HSE06 predicts that Se substituting for S in a sheet of InBiS (1 in 12) has a substitution energy of -0.01 eV. GGA-PBEsol gives the La5YAs6 (010) surface (C2/m) (film 6.4 angstroms in thickness) a DOS within ~0.2 eV of EF of 0.529 states/eV per atom. GGA-PBEsol gives a neutral vacancy on the Cu sublattice (V_Cu) in CuGe2P3 (Imm2) (30-atom cell, μi = μi(pure element)) an E_f of 1.27 eV. vdW-DF-cx predicts that a (110)-cut slab of NiFe (≈10-Å-thick layer, film plane {110} in the underlying cubic frame, outermost Fe exchanged for Mn) has a magnetization M of 1.77 μ_B/atom. GGA-PBEsol gives Y2ScGa6 (P-31m) a unit-cell edge length a of 7.315 Å and a c-axis lattice parameter of 3.704 Å. r2SCAN+D3(BJ) predicts that WVS4 (P-3m1) has a unit-cell edge length a of 3.168 Å and a c-axis lattice parameter of 24.43 Å. r²SCAN predicts that Sc4IrNi2 (R-3m) has a V/N of 17.8 A^3/atom. GGA-PBEsol gives a neutral Hf-on-Mo antisite (Hf_Mo) in HfTiMoSi6 (P2) (supercell of 36 atoms) a DOS within ~0.4 eV of EF of 0.291 states/eV per atom. LDA gives F substituting for B in AlB2-type MgB2 (P6/mmm) (1 in 48) a DOS within ~0.4 eV of EF of 0.185 states/eV per atom. HSE06 gives La2Cr4Si3GeC2 (I4mm) a computed energy gap of 0.00 eV. GGA-PBEsol predicts that MnReIr8 (P4/m) has a magnetization M of 0.22 μ_B/atom. PET-MAD-S 1.6 (machine-learned potential) gives Nb2Rh5Pt5 (C2/m) a K0 of 234 GPa. r2SCAN+rVV10 gives GaBPSb (P3m1) a computed max. energy gap near EF of 0.816 eV and a computed HOMO-LUMO gap of 0.816 eV. r²SCAN predicts that Sc4HfTiO10 (Cm) has a computed max. energy gap near EF of 3.707 eV and a computed HOMO-LUMO gap of 3.707 eV. optB88-vdW predicts that the CaPdAuAg (100) surface (I-4m2) (film 4.2 angstroms in thickness) (remark: doubtful: it includes the strain energy of another functional's geometry) has a surface energy of 1.07 J m⁻². r²SCAN gives La4Al2O (I4/mmm) an elastic tensor component C33 of 66.28 GPa, an elastic tensor component C44 of 13.58 GPa, a Poisson's ratio (Voigt–Reuss–Hill average) of 0.317, a longitudinal acoustic velocity (polycrystalline average) of 4.053 km/s, a polycrystalline shear wave velocity of 2.098 km/s and a Debye temperature derived from elastic moduli of 227.9 K. SOGGA predicts that the Y4Ag (101) surface (I4/mmm) (film 6.9 angstroms in thickness) has an E_vac − EF of 2.87 eV. r²SCAN predicts that an Al substitutional on Sn (Al_Sn) in orthorhombic cadmium stannate (site fraction 1/4) has a total spin moment ms of the cell of 1 μ_B and a largest single-site spin moment (m_max) of 0.183 μ_B. r2SCAN+rVV10 predicts that a 2D sheet of BiSb2GaSe6 (Cm) (2-layer) (remark: doubtful) has an ionization energy of 5.74 eV. HSE06 predicts that the V2NbTa2C5 (110) surface (I4/mmm) (film 8.7 angstroms in thickness) has an E_vac − EF of 3.75 eV. rev-vdW-DF2 gives a 2D sheet of Hf3S2Se2Te2 (C2) (1 ML) a formation energy of -1.21 eV/atom. GGA-PBEsol predicts that the Pb2SnSTe2 (11-20) surface (P3m1) (film 8.8 angstroms in thickness) has a surface energy of 0.31 J m⁻². When bulk MoAl2 (phase not stated) is measured, the band gap is 0 eV (metallic, no gap). HISS gives the (001) surface of MoAl2 (Cmcm) (11.0 Å film) a computed energy gap of 0.00 eV. HSE06 gives the RbCdGeAs2 (110) surface (P-1) (film 12.5 angstroms in thickness) a computed smallest direct gap of 1.522 eV.